When the (100) surface of Cu2CdSiS4 [I-42m] (8.1 Å film) is calculated with LDA (remark: doubtful: the gap is so narrow that the bands may be crossed or inverted), the computed E$_{gap}$ is 0.0 eV. As measured, bulk Cu2CdSiS4 (wurtz-stannite, Pmn21) has a band gap of 2.45 eV (300 K, indirect).
We ran HISS on a film, in (001) orientation, of In$_{2}$Ag$_{6}$Au$_{3}$ (approximately 10 Å thick, indexed in the ordered unit cell, with Co on the outermost Ag sites) and found that its computed E$_{gap}$ is 0.0 eV.
We ran HSE06 on a (1 1 0) slab of TaZr$_{3}$Si$_{2}$ [Fmm2, #42] (4.5 Å thick layer) and found that its computed E$_{gap}$ is 0.0 eV.
We ran r²SCAN+rVV10 on a (1 1 0) slab of Cu$_{2}$Ni$_{3}$Co [P4mm, #99] (7.0 Å thick layer) and found that its computed E$_{gap}$ is 0.0 eV.